Computed values

According to PET-OMat-S (machine-learned potential), Cd2Sn2SSeTe2 (space group R3m) has a frequency of the lowest Γ-point optical mode (negative values denote imaginary frequencies) of -35.92 1/cm.

At the MACE-MPA-0 (machine-learned potential) level, Fe3GaN (space group Cmcm) shows a frequency of the lowest Γ-point optical mode (negative values denote imaginary frequencies) of 78.61 1/cm.

According to PET-OMat-S (machine-learned potential), Mg$_2$MnAs$_2$O$_8$ (space group P$\bar{1}$) has a frequency of the lowest Γ-point optical mode (negative values denote imaginary frequencies) of -72.18 1/cm.

According to rVV10, C22H12N2O2S (space group P-1) (at 4 GPa) has a frequency of the lowest Γ-point optical mode (negative values denote imaginary frequencies) of 52.62 1/cm.

At the r2SCAN level, Co4AgAl5 (space group P4/mmm) shows a frequency of the lowest Γ-point optical mode (negative values denote imaginary frequencies) of 67.73 1/cm.

At the MACE-MPA-0 (machine-learned potential) level, ZrTlAl$_2$ (space group P4/mmm) shows a frequency of the lowest Γ-point optical mode (negative values denote imaginary frequencies) of 101.6 1/cm.

According to r2SCAN, VFeCoRh (space group Pmmm) (remark: doubtful) has a frequency of the lowest Γ-point optical mode (negative values denote imaginary frequencies) of 163.4 1/cm.

According to EAM (force field), CoNiAg (space group P3m1) has a frequency of the lowest Γ-point optical mode (negative values denote imaginary frequencies) of 74.66 1/cm.

At the PET-MAD-S 1.6 (machine-learned potential) level, Cu$_2$SnS$_3$ (dicopper tin trisulfide) (space group P$\bar{3}$m1) shows a frequency of the lowest Γ-point optical mode (negative values denote imaginary frequencies) of -67.23 1/cm.

At the CHGNet 0.3.0 (machine-learned potential) level, LiNiO$_2$ (lithium nickel oxide) (space group C2/c) shows a frequency of the lowest Γ-point optical mode (negative values denote imaginary frequencies) of -109.2 1/cm.

According to PET-MAD-S 1.6 (machine-learned potential), ScHfIn (space group P4/nmm) has a frequency of the lowest Γ-point optical mode (negative values denote imaginary frequencies) of 83.33 1/cm.

At the EAM (force field) level, PtAu$_2$Ag$_4$ (space group Cmmm) shows a frequency of the lowest Γ-point optical mode (negative values denote imaginary frequencies) of -27.49 1/cm.

According to GFN1-xTB (tight binding), B7NAs6 (space group I-4m2) has a frequency of the lowest Γ-point optical mode (negative values denote imaginary frequencies) of -309.3 1/cm.

At the HSE12 level, YRh$_2$B$_2$C (space group I4/mmm) (at 20 GPa) shows a frequency of the lowest Γ-point optical mode (negative values denote imaginary frequencies) of 127.3 1/cm.

According to HSE06, LaPdPb$_2$ (space group Cmcm) has a frequency of the lowest Γ-point optical mode (negative values denote imaginary frequencies) of -37.31 1/cm.

At the SevenNet-0 (machine-learned potential) level, LaCdIn5 (space group P4/mmm) shows a frequency of the lowest Γ-point optical mode (negative values denote imaginary frequencies) of 11.74 1/cm.

According to r2SCAN, LaPd$_3$ (space group P6$_3$/mmc) has a frequency of the lowest Γ-point optical mode (negative values denote imaginary frequencies) of 53.24 1/cm.

According to MACE-MPA-0 (machine-learned potential), InAg$_2$SnBi (space group C2/m) has a frequency of the lowest Γ-point optical mode (negative values denote imaginary frequencies) of 18.58 1/cm.

According to LDA, PuIr$_3$B$_2$ (space group P6/mmm) (+2.4% biaxial strain in the (0001) plane) has a frequency of the lowest Γ-point optical mode (negative values denote imaginary frequencies) of 79.69 1/cm.

According to PET-MAD-S 1.6 (machine-learned potential), AlB$_4$N$_5$ (space group I$\bar{4}$) has a frequency of the lowest Γ-point optical mode (negative values denote imaginary frequencies) of 463.1 1/cm.

According to MACE-MPA-0 (machine-learned potential), Fe4PtPdNi2 (space group Cmmm) has a frequency of the lowest Γ-point optical mode (negative values denote imaginary frequencies) of 105.2 1/cm.

At the rev-vdW-DF2 level, RbLiSe (space group P4/nmm) (+2.4% uniaxial strain along [100], other dimensions held) shows a frequency of the lowest Γ-point optical mode (negative values denote imaginary frequencies) of 64.63 1/cm.

According to PET-MAD-S 1.6+D3(BJ) (machine-learned potential), C$_4$H$_3$BrN$_2$ (space group P2$_1$/c) (at 3 GPa) has a frequency of the lowest Γ-point optical mode (negative values denote imaginary frequencies) of 27.57 1/cm.

According to PET-OMat-S (machine-learned potential), Cr$_2$Fe$_5$Ni (space group I4/mmm) has a frequency of the lowest Γ-point optical mode (negative values denote imaginary frequencies) of 119.8 1/cm.